First-principles data

CuIn4Pt2 [R-3m, No. 166] by r²SCAN => ρ × λ (worst axis) 13.0 ×10⁻¹⁶ Ω m²
Ca4Cl5P [C2/m, No. 12] by r²SCAN+rVV10 => energy above the ground-state hull 19 meV per atom, E_coh 4.38 eV/atom, ρ 2.29 g cm⁻³